We ran DFT (LDA) on LiV2O4 (space group Fd-3m) and found that its magnetic moment per atom is 0.27 μB per atom.